Computed values

transition-state theory on HSE06-D3(BJ)//r2SCAN+rVV10 gives bis(ethylbenzene)molybdenum adsorbed on a full inhibitor layer of aniline (bound by aniline + OH* → C6H6N* + H2O; 4.5 per nm²) on amorphous Al2O3 with 7.2 OH per nm² (1.11 nm² cell, gas at 10 Pa) (remark: not checked against measurements; crowded by its periodic images; one patch of a glass that a learned potential made; the slab has a lower form; with estimated vibrations) a log10(θ) at adsorption-desorption equilibrium for the intact molecule, 250 °C, reactions ignored of -7.5.

HSE06 (partly with r2SCAN force constants) + T-matrix and Boltzmann transport gives the point defect Nb_{C} in 4H-silicon carbide (4H crystal with 1E20 cm-3 defects of charge +2 and spin 2S = 1, Nb sitting off the k-type C lattice site, carrier-phonon scattering omitted) (remark: the same calculation in r2SCAN missed its lab check on dopants that give free carriers; the defect's scattering is probably a little low; leaves out scattering by the defect's spin or reorientation; from a small supercell, whose images affect the defect strongly) an average phonon-defect relaxation rate 1/τ at 2 THz, force-constant change only of 0.29 ns⁻¹, an average phonon-defect relaxation rate 1/τ at 3 THz, force-constant change only of 1.6 ns⁻¹, an average phonon-defect relaxation rate 1/τ at 4 THz, force-constant change only of 5.5 ns⁻¹, an average phonon-defect relaxation rate 1/τ at 6 THz, force-constant change only of 62 ns⁻¹, an average phonon-defect relaxation rate 1/τ at 8 THz, force-constant change only of 210 ns⁻¹ and an average phonon-defect relaxation rate 1/τ at 12 THz, force-constant change only of 220 ns⁻¹.

HSE predicts that H_i defect in amorphous In-Ga oxide, cation ratio In:Ga = 3:1 (mean over 5 sites with 1 In + 1 Ga around the site, Fermi level at the conduction band minimum, against ½H2) (remark: a learned potential made the glass; not checked against measurements; some of its traps are shallow in r2SCAN, and may ionise in a larger cell) has an energy of formation at charge -1, taking only the hydride form for charge -1 of 1.67 eV.

optB88-vdW//rev-vdW-DF2 predicts that the CH3CH2CH* → CH3CH2C* + H* step on ruthenium/silicon-terminated CsCl-type RuSi(110) (remark: not checked against measurements) has a surface reaction energy ΔE, each adsorbate in its own cell of -0.13 eV.

optB86b-vdW gives a parallel bilayer of Bi2Se3 on InSe in AbbA AbCaB stacking (anion positions in capital letters, lowest plane first, strained to remove the lattice mismatch) (remark: not checked against measurements; sensitive to the choice of valence shells) an energy relative to AbbA BcAbC stacking of 101.39 meV per unit cell and an interlayer spacing d (between the facing atomic planes) of 3.665 angstrom.

HSE06 on r2SCAN+rVV10 geometries gives polar orthorhombic (Pca21) Hf0.5Zr0.5O2 with La on 6.25% of the cation sites and compensating vacancies on 1.56% of the O sites ((001) film at +2% biaxial strain, one quasi-random Hf15Zr15La2O63 cell, uniform polarization reversal with oxygen crossing the cation planes, through Pbcm) a calculated band gap (at the transition state) of 4.8 eV.

transition-state theory on rev-vdW-DF2//r2SCAN+rVV10 gives tricarbonyl(trimethylenemethane)ruthenium adsorbed on a full inhibitor layer of aniline (bound by aniline + OH* → C6H6N* + H2O; 2.7 per nm²), less one molecule per cell, on amorphous TiO2 film surface with an areal OH density of 4.1/nm² (surface cell area 1.46 nm²) (remark: not checked against measurements; one patch of a glass that a learned potential made; with estimated vibrations) an Arrhenius activation energy of molecular desorption at 250 °C of 0.53 eV, a base-10 logarithm of the rate constant for desorption of the intact molecule in s⁻¹ at 150 °C of 11.2 and a base-10 logarithm of the rate constant for desorption of the intact molecule in s⁻¹ at 250 °C of 12.5.

rev-vdW-DF2 predicts that scission of Si2Cl6* into SiCl2SiCl3* and Cl* on the (011) face of IrSi terminated by Si (axes b < a < c) (remark: not checked against measurements) has a surface reaction energy ΔE, each adsorbate in its own cell of -1.86 eV.

r2SCAN + a Boltzmann size-effect model predicts that δ-Ni2Al3 (no grain boundaries, completely diffuse surface scattering, orientation average) (remark: not checked against measurements; its bulk resistivity comes from a calculation that missed its lab check) has a resistivity of a 5 nm wide square wire at 295 K of 35.5 μΩ cm, a resistivity of a 10 nm wide square wire at 295 K of 20.5 μΩ cm, a resistivity of a 20 nm wide square wire at 295 K of 12.7 μΩ cm and a resistivity of a 50 nm wide square wire at 295 K of 8.01 μΩ cm.

harmonic transition-state theory on optB88-vdW//rev-vdW-DF2 gives the step from cyclo[C(CC)CHCHCHCHCH]* and O* (initial state) to cyclo[C(CC)CCHCHCHCH]* and OH* (final state) on the Ru(10-15) facet (remark: the same calculation in rev-vdW-DF2 missed its lab check on barriers) a log10 of the forward rate constant in s⁻¹ at 200 °C, per site at unit coverages of -1.8, a log10 of the forward rate constant in s⁻¹ at 300 °C, per site at unit coverages of 0.8, a log10 of the forward rate constant in s⁻¹ at 400 °C, per site at unit coverages of 2.6 and a log10 of the reverse rate constant in s⁻¹ at 300 °C, per site at unit coverages of 4.3.

r2SCAN + transition-state theory with r2SCAN vibrations gives Si_Zr-V_Zr pair in zirconium disilicide (ZrSi2) [#63] (remark: this method missed its lab check on diffusion in compounds; a lower path may exist) a log10 Dd ∥ b (defect diffusivity in cm²/s, T = 300 °C) of -42.0.

r²SCAN predicts that an In atom (neighbours O at 2.06, 2.07, 2.11 and 2.30 Å; H at 1.79 Å; nearest metal Ga at 3.04 Å; 1.79 Å from the defect) at an O vacancy holding two H (charge +2; as one H on metal and a hydroxyl; the missing O was bonded to 2 In and 2 Zn; nearest metals In at 2.0 Å, In at 2.2 Å, Zn at 2.2 Å, Zn at 2.3 Å and Ga at 3.4 Å) in low-density amorphous structure of InGaZnO4 at 5.24 grams per cubic centimetre (remark: such values missed their lab check, which had only other elements; a learned potential made the glass) has a ¹¹⁵In quadrupole coupling C_Q (eQV_zz/h) of -150 MHz and an asymmetry parameter η of the electric field gradient tensor of 0.47.

HSE06+D3(BJ) gives an O vacancy near the interface of amorphous SiO2 on monolayer MoS2 (a-SiO2 side, 1.8 Å from interface 1, site with 2 Si nearest neighbors) (remark: one site in one model; a metastable level; includes a wider rearrangement of the stack; not converged with the cell's size; this method missed its lab check) a CTL (+2/+1) referenced to the VBM of single-layer MoS2 of 1.42 eV, a transition level below conduction band of monolayer MoS2 (+2/+1) of 0.70 eV, a +2/+1 CTL referenced to the VBM of amorphous SiO2 of 4.13 eV and a separation between the amorphous SiO2 conduction-band edge and the +2/+1 trap level, EC − Et of 3.34 eV.

PBE0-D3(BJ)//ωB97X-D3(BJ) predicts that the metathesis reaction NbBr5 + Al(C2H5)3 → Nb(C2H5)Br4 + Al(C2H5)2Br in the gas phase (remark: not checked against measurements) has a relative enthalpy ΔH of the singlet TS in step 2 of 2 at 298 K (separated reactants as zero) of -67.2 kJ mol⁻¹.

LAK gives TiNi2Cu [#59] (structure optimized with r2SCAN, axes chosen so that b > c > a) a Sharvin conductance per unit area through the (111) plane of 0.625 ×10¹⁵ S/m².

a mean-field microkinetic model on r2SCAN+rVV10//rev-vdW-DF2 (worse than guessing on published processes) predicts that thermal ALD of CoSi on Co/Si-terminated CoSi(100) from Co(tmeda)Cl2, then SiH4 (doses: 10 Pa for 2 s then 100 Pa for 10 s, with 5 s purges, tmeda: tetramethylethylenediamine) (remark: this model missed its lab check; growth from the precursor alone may be false; the precursor already loosens a ligand as it lands; the model has no sink for the precursor's carbon, so any that stays limits growth; some by-products' volatility is assumed; the slab's lower magnetic state isn't used; self-limited growth, off the film's composition, with solid C favoured; the amount may depend on the film's assumed reach) has a net GPC (Co, 400 °C) of 14 atoms/nm² and a net GPC (Si, 400 °C) of 28 atoms/nm².

HSE06 ΔSCF on r2SCAN geometries predicts that C on Si's site next to interstitial F in diamond cubic Si [Fd-3m] (charge +1, atom: F with 2 Si at 1.74 to 1.79 Å, part of the defect) (remark: such values missed their lab check, which had only other elements; one k-point can split like atoms by about 0.3 eV) has a ΔEB(F 1s) relative to F_i (q = +1) of 0.02 eV.

LAK + defect scattering theory gives the point defect Si_{Ru} in Ru2Si [#62] (Ru 4c site with nearest-neighbor Si at 2.45 Å) (remark: not checked against measurements) an average residual resistivity per at.% over crystal directions, dilute limit of 54.7 μΩ cm per at.%.

optB88-vdW//r2SCAN+rVV10 gives the reaction Hf(NMe2)4 → Hf(NMe2)3* + NMe2* (Hf(NMe2)4 = tetrakis(dimethylamido)hafnium) at a full inhibitor layer of aniline (bound by aniline → C6H6N* + ½ H2; 2.0 per nm²) on clean (0001) surface of cobalt (surface cell area 1.47 nm²) (remark: not checked against measurements; the inhibitors move aside, over an unknown barrier) a transition-state energy relative to the separated reactants of -0.18 eV, an activation barrier relative to the adsorbed state of 1.11 eV and an adsorbed-product state energy with respect to the isolated reactants of -0.86 eV.

r2SCAN+rVV10 predicts that P21/c Hf0.5Zr0.5O2 with 6.25% of the cations replaced by Ca and 6.25% by W (zero external stress, random alloy modelled by one Hf14Zr14Ca2W2O64 SQS) has a Born effective charge Z* of Ca (average) of 2.56 e, a Born effective charge Z* of Hf (average) of 5.21 e, a Born effective charge Z* of Zr (average) of 5.29 e, a Born effective charge Z* of W (average) of 6.84 e and a Born effective charge Z* of O (average) of -2.59 e.

r²SCAN gives scandium on an iridium site at a coherent twin boundary (CTB) on (111) in iridium (Ir) [#225] (remark: this method missed its lab check; the reference site may not be converged) a Δγ per 1% of sites (dilute random solution estimate) of -10.3 mJ/m².

LC-ωPBE-D3(BJ)/SMD//B3LYP-D4 gives the aqueous-phase scission of the Si-O linkage by HF with H3O⁺ in the Si(CH3)2F-OSiH3 cluster representing a low-κ organosilicate dielectric (direct mechanism with no adduct intermediate, 3 additional explicit waters, preformed etchant complex at 1 mol/L) (remark: this method missed its lab check; a lower path may exist) a largest free energy barrier at 25 °C measured from the reactants or any preceding minimum of 93.1 kJ mol⁻¹ and a log10 of the reaction rate per bond in 1/s from the Eyring equation at 25 °C with the preassociated etchant complex at 1 M of -3.5.

r2SCAN + Landauer transport gives the hcp Ru(0001) / D022 Al3Ta(112) junction (listed from the bottom up, matched at 13:3 surface cells, strained by up to 2%, each crystal's close-packed rows turned from the last one's by 21°) (remark: this method missed its lab check on sharp joins of pure metals; an idealized interface; sensitive to the cell, as the crystal has few channels) a specific resistance (resistance × area) of 6.87 fΩ m², a mean reflection coefficient for electrons arriving from the bottom Ru layer of 94.8 %, an average electron reflection probability on incidence from the upper Al3Ta of 27.4 % and a ballistic Landauer conductance per unit area of 0.08886 ×10¹⁵ S/m².

ωB97X-D3(BJ) gives gaseous Re(OH)3⁻ (quartet, anion of: trihydroxorhenium) a Re Hirshfeld charge of -0.03 e, a lowest net charge (Hirshfeld) on an individual hydroxido ligand of -0.33 e, a maximum Hirshfeld group charge q(OH) of an individual hydroxo ligand of -0.32 e, an unpaired spin population on rhenium from Hirshfeld analysis of 2.66, a lowest Hirshfeld spin on a single OH ligand of 0.07 and a max. Hirshfeld spin on one OH ligand of 0.14.